With MEAM (force field), we obtain for a CoPd(0 0 1) slab (C2/m, No. 12) (8.7 Å thick film) a surface energy per unit area of 2.0 J/m2. Calculations on a wurtzite magnesium telluride(11-20) slab (6.8 Å thick film) with HSE06@PBE yield an IP of 6.3 eV.